DFT results

Task: estimate the r2SCAN result for In on Ga's site next to interstitial H in β-Ga2O3 (space group C2/m) (charge +1, on the Ga site with 6 O at 1.94 to 2.07 Å, atom: In with 6 O at 2.06 to 2.26 Å, part of the defect).
Answer: In Bader charge q (ground state) 1.98 e

Task: estimate the r2SCAN result for In at an Ti site in a-Ru50Ti50 (arithmetic mean over sites) (remark: a learned potential made the glass).
Answer: q_Bader(In) 0.05 e, Bader volume of In 17.0 Å³, magnetic moment of the indium atom, m(In) 0 Bohr magnetons and d_min(In–X), X = any neighbouring atom 2.66 angstrom

Task: estimate the r2SCAN on r2SCAN+rVV10 geometries result for an In atom (bonded to Cl, and to Si of the surface) of intact adsorbed InCl3 on clean NiSi(010) surface (indexed in Pnma with b as the shortest axis) (surface coverage 0.89 nm⁻²) (remark: the thin slab distorts; the surface is metastable, as it has a lower form; partly dissociated, with a bond stretched by over 18%; at best metastable, as a reacted form is lower).
Answer: ground-state q_Bader(In) 0.82 e, Bader atomic charge q(In) in the core-hole final state, hole charge counted 0.98 e and gain in QTAIM electron population of the adsorbate due to the core hole (exaggerates the charge transfer) 0.84